Calculated properties

[HSE06 + spin-orbit coupling] junction between In0.25Ga0.75N and Al0.6875Ga0.3125N on a (0001) GaN substrate (remark: this method failed a lab check: barrier for holes): hole barrier from the first layer into the second = 0.671 eV